Compound	Case	Method	Remark	O Bader charge (ground state) [e]	Bader atomic charge q(O) in the core-hole final state, hole charge counted [e]
(-111)-oriented monoclinic HfO2 after surface hydroxylation (2.3 × 10¹⁴ terminal and 2.3 × 10¹⁴ bridging OH groups/cm²)	surface O atom (bonded to H and Hf, and to Al of the adsorbate; 0.4 Å above the adsorbate-free surface's top heavy atom) beside intact adsorbed AlHMe2, adsorbate coverage of 0.76 per nm²	r2SCAN on r2SCAN+rVV10 geometries	a bond of the surface opens	-1.40	-0.93